- Ag₆SbSn (space group #123), Pb substituting for Sn, 1 out of 4: GGA-PBEsol (remark: doubtful) density of states within about 0.4 eV of the Fermi level 0.274 states/eV per atom
- ilmenite nickel(II) titanate, (112̄0) surface, film 10.0 angstroms in thickness: r²SCAN+rVV10 (remark: not the ground state; doubtful: it includes the strain energy of another functional's geometry) surface energy 1.82 J/m2
- Ag₂Se₄Te (space group #55), Sb substituting for Se (2-fold site), 1 out of 16: LDA (remark: doubtful: the cells may differ in a second way, such as a distortion that only some of them made, so their differences needn't come from the stated change) density of states within about 0.4 eV of the Fermi level 0.411 states/eV per atom
- Y2Pd6Sb3 (space group P-62m): GGA-PBEsol bulk modulus 111 GPa
- Al₂AsGaSb₂ (space group #8), (010) surface, film 6.4 angstroms in thickness: r²SCAN surface energy 0.70 J/m2
- AlGaInP₃ (space group #36), (110) surface, film 11.6 angstroms in thickness: GAM ionization energy 5.51 eV
- NbNi₂ (space group #194), (101̄0) surface, film 4.1 angstroms in thickness: HSE calculated band gap 0.00 eV
- BCa₂FN₂ (space group #62): M05-2X calculated widest gap near the Fermi level 6.583 eV, calculated gap between filled and empty levels 6.583 eV
- AgCuAl3 (space group I4mm), (110) surface, 7.9 Å film: r²SCAN+D4 density of states within about 0.2 eV of the Fermi level 0.419 states/eV per atom
- PPdSr (space group #38): GGA-PBEsol density of states within about 0.4 eV of the Fermi level 0.479 states/eV per atom, shear modulus (Hill average) 36.56 GPa, Young's modulus (Hill average) 95.61 GPa, highest zone-centre vibration of the computed cell 316.4 cm⁻¹, Poisson's ratio (Hill average) 0.307, longitudinal speed of sound in a polycrystal 4.755 km/s
- Br₆Li₂Re (space group #162), nanosheet, 1L: HSE (remark: not the ground state) largest spin moment on one atom 2.289 μB
- Al₃Ti₄ (space group #65), neutral missing Ti atom (15-fold site), 28-atom supercell: LDA density of states within about 0.4 eV of the Fermi level 0.832 states/eV per atom
- MgTiZr₂ (space group #123), (110) surface, film 4.3 angstroms in thickness: r²SCAN surface energy 1.47 J/m2
- AgPd₂Sc₄ (space group #166), (0001) surface, film 22.2 angstroms in thickness: r²SCAN mean distance to the nearest neighbour 2.795 Å, distance between the film's outermost nuclei 20.63 Å, shortest distance between two atoms 2.753 Å
- Mo₃V₅ (space group #123), (110) surface, film 10.7 angstroms in thickness: HISS work function 4.83 eV
- FeGaRu (space group #6): GGA-PBEsol (remark: doubtful: it relaxed to a cell whose proportions differ from the given one's by over 8%) calculated band gap 0.00 eV
- InGa3Sb4 (space group R3m), neutral Sb vacancy (site 5 of 8), 48-atom cell, from the pure elements: LDA (remark: doubtful: it includes the strain energy of another functional's geometry) defect formation energy 2.13 eV
- LuScSe₄Tl₂ (space group #10): GGA-PBEsol hole mass (harmonic mean over directions) 0.213 m_e
- Al₃La₂MgPt₂ (space group #8): HSE (remark: doubtful: it includes the strain energy of another functional's geometry) energy of formation -0.98 eV/atom
- TeTi₂ (space group #139), (110) surface, film 12.3 angstroms in thickness: r²SCAN+SOC work function 3.57 eV
- Pd₅Te (space group #65), neutral missing Te atom, 36-atom supercell: GGA-PBEsol density of states within about 0.4 eV of the Fermi level 0.950 states/eV per atom
- Pb4CdS3Se2 (space group I4mm): r²SCAN volume 26.7 Å³/atom
- Al₂GaSb₃ (space group #9), (010) surface, film 19.5 angstroms in thickness: HSE mean distance to the nearest neighbour 2.654 Å, distance between the film's outermost nuclei 17.94 Å, shortest distance between two atoms 2.630 Å
- PdRh₅ (space group #123), (101) surface, film 10.4 angstroms in thickness: r²SCAN mean distance to the nearest neighbour 2.610 Å, distance between the film's outermost nuclei 9.323 Å, shortest distance between two atoms 2.556 Å
- N₇Nb₂Ta₂Ti₃ (space group #8), neutral missing N atom (next to 3 Nb, 2 Ta and 1 Ti), 42-atom supercell: r²SCAN mean outward shift of the defect site's first shell of neighbours 0.029 Å, largest shift of a host atom 0.084 Å
- Sr3MgO (space group Pm-3m): SCAN density of states within about 0.4 eV of the Fermi level 0.672 states/eV per atom
- Au2InAl3 (space group P-4m2), neutral Au interstitial, 24-atom cell: HSE density of states within about 0.4 eV of the Fermi level 0.218 states/eV per atom
- C₄Hf₄NZr₄ (space group #12): GGA-PBEsol calculated band gap 0.00 eV
- CoGeZr (space group #129), (100) surface, film 7.6 angstroms in thickness: r²SCAN mean distance to the nearest neighbour 2.436 Å, distance between the film's outermost nuclei 6.108 Å, shortest distance between two atoms 2.333 Å
- MnRhZr₂, slab model of the (110) surface, ~11 Å thick: r²SCAN (remark: doubtful) work function 3.83 eV
- SrMgCu2 (space group P63/mmc), neutral Cu interstitial, 32-atom cell: GGA-PBEsol density of states within about 0.4 eV of the Fermi level 0.464 states/eV per atom
- Au₂PdSn₂ (space group #15): HSE (remark: doubtful) density of states within about 0.2 eV of the Fermi level 0.300 states/eV per atom